Simulation summary

crystal & symmetry & case & functional & remark & result \\
\hline
TiTaZnC & - & (11-20) film, around 9 Å in thickness, indices relative to the ordered structure's axes, outermost Ti exchanged for Al & HSE06 & - & density of states within about 0.2 eV of the Fermi energy 0.338 states/eV per atom \\
Ni$_2$AgAl$_3$ & P3m1 & (11-20) surface plane, 4.2 Å thick film & PBEsol & doubtful & density of states within about 0.2 eV of the Fermi energy 0.864 states/eV per atom \\
Au$_4$Cu$_4$Ge & I4/mmm & - & PBEsol & - & density of states within about 0.2 eV of the Fermi energy 0.311 states/eV per atom \\
Ti$_3$Ir$_2$NiIn$_2$Al & - & (010) film, around 13 Å in thickness, indices relative to the ordered structure's axes, outermost In exchanged for Ga & GAM & - & density of states within about 0.2 eV of the Fermi energy 0.810 states/eV per atom \\
NbS$_2$ (niobium disulphide) & R-3m & sheet, N = 4 layers & rev-vdW-DF2 & - & density of states within about 0.2 eV of the Fermi energy 0.610 states/eV per atom \\
TiRu & - & (110) film, film thickness ~9 Å & LDA & - & density of states within about 0.2 eV of the Fermi energy 0.717 states/eV per atom \\
TiNbSi$_4$ & C2/m & (100) surface plane, 13.6 Å thick film & HSE12s & - & density of states within about 0.2 eV of the Fermi energy 0.454 states/eV per atom \\
Nb$_2$VW & Fm-3m & (110) surface plane, 4.5 Å thick film & r2SCAN & - & density of states within about 0.2 eV of the Fermi energy 1.556 states/eV per atom \\
RuNi$_4$Al$_5$ & P4/m & - & LDA & - & density of states within about 0.2 eV of the Fermi energy 0.437 states/eV per atom \\
SrPt2SnAs & P21/m & - & rMS-RPBEl & - & density of states within about 0.2 eV of the Fermi energy 0.446 states/eV per atom \\
NbGeTe$_4$ & Cmc2$_1$ & sheet, 1-layer slab & r2SCAN+D3(BJ) & - & density of states within about 0.2 eV of the Fermi energy 0.430 states/eV per atom \\
Mg$_7$In$_2$ & P-31m & (0001) surface plane, 7.8 Å thick film & PBEsol & - & density of states within about 0.2 eV of the Fermi energy 0.539 states/eV per atom \\
PdPtGe & P6$_3$mc & - & r2SCAN+SOC & - & density of states within about 0.2 eV of the Fermi energy 0.317 states/eV per atom \\
Hf$_4$AlC$_2$Se & P-6m2 & (11-20) surface plane, 5.0 Å thick film & HSE06 & - & density of states within about 0.2 eV of the Fermi energy 0.455 states/eV per atom \\
CuIn$_2$Sb$_2$ & P2$_1$/c & (001) surface plane, 5.6 Å thick film & HISS+SOC & doubtful & density of states within about 0.2 eV of the Fermi energy 0.205 states/eV per atom \\
LaRhGe$_2$ & Cmcm & (001) surface plane, 8.7 Å thick film & vdW-DF2 & - & density of states within about 0.2 eV of the Fermi energy 0.715 states/eV per atom \\
Pt$_2$Cu & - & (001) film, thickness of about 11 Å, with substitution of the outermost Pt by Ni & r2SCAN+SOC & - & density of states within about 0.2 eV of the Fermi energy 1.056 states/eV per atom; maximum local spin moment 0.944 Bohr magnetons; magnitude of the largest atomic orbital magnetic moment 0.082 Bohr magnetons \\
Ta$_3$Cr & P4/mmm & - & HSE06 & - & density of states within about 0.2 eV of the Fermi energy 0.941 states/eV per atom; avg. Fermi velocity v$_F$ 5.070 10⁵ m/s \\
LaCuRhGe$_2$ & I-4m2 & - & HSE03 & - & density of states within about 0.2 eV of the Fermi energy 0.555 states/eV per atom \\
CuGaGe & F-43m & (110) surface plane, 10.2 Å thick film & HSE06 & - & density of states within about 0.2 eV of the Fermi energy 0.340 states/eV per atom \\
CoNiCu & P4mm & (110) surface plane, 3.5 Å thick film & optB88-vdW & - & density of states within about 0.2 eV of the Fermi energy 1.374 states/eV per atom; spin polarization P close to the Fermi level -67.28 %; maximum local spin moment 1.804 Bohr magnetons \\
NiAu$_5$ & - & (100) film, ~13 Å slab cut parallel to the {100} planes of the tetragonal parent structure & r2SCAN & - & density of states within about 0.2 eV of the Fermi energy 0.505 states/eV per atom \\
FePtPdNi & I-4m2 & (100) surface plane, 3.8 Å thick film & BEEF-vdW & - & density of states within about 0.2 eV of the Fermi energy 1.052 states/eV per atom; spin polarization P close to the Fermi level -63.01 %; maximum local spin moment 3.183 Bohr magnetons \\
CaZnGe & P-6m2 & (11-20) surface plane, 8.4 Å thick film & vdW-DF3-opt2 & - & density of states within about 0.2 eV of the Fermi energy 0.221 states/eV per atom \\